Simulation summary

We ran r²SCAN ΔSCF on r²SCAN+rVV10 geometries on a Cl atom (in Cl2OS; bonded to S; Cl-S 2.43 Å) of reacted SOCl2 (turned into CH3Cl2OS (with CH3 from the slab, on Si)) on α-cristobalite SiO2(101) surface with 2.4 OSi(CH3)3 and 2.4 OH groups per nm² (adsorbed at an areal density of 0.61/nm²) (remark: not checked against measurements; one of several forms of this termination; other products may be lower) and found that its Cl 2p3/2 core-electron binding energy shift (ΔCEBE) relative to Cl bound to S in an isolated SOCl2 molecule is -4.45 eV, its Cl 2p3/2 BE shift, initial-state part (reference: Cl bonded to S in gas-phase SOCl2) is -3.45 eV and its core-hole screening part of the Cl 2p3/2 CLS relative to Cl bonded to S in an isolated SOCl2 molecule is -1.00 eV.
We ran r²SCAN ΔSCF on r²SCAN+rVV10 geometries on a Cl atom (bonded to Ta; Cl-Ta 2.33 Å) of intact adsorbed TaCl5 on hydroxylated m-HfO2(-111) with terminal and bridging OH coverages of 2.3 and 2.3 nm⁻² (adsorbed at an areal density of 0.76/nm²) (remark: not checked against measurements; a bond of the surface opens) and found that its Cl 2p3/2 BE shift from the 5-atom average of Cl bonded to Ta in gas-phase TaCl5 is -2.34 eV, its initial-state term of the Cl 2p3/2 core-level binding-energy shift relative to Cl with an Ta neighbour in gaseous TaCl5, averaged over 5 such atoms is -1.31 eV and its final-state (screening) contribution to the Cl 2p3/2 binding-energy shift relative to Cl bonded to Ta in gaseous TaCl5, averaged over 5 such atoms is -1.03 eV.